First-principles data

With HSE06, we obtain for OsW2Te4 [P1] a calculated minimum direct band gap of 1.05 eV.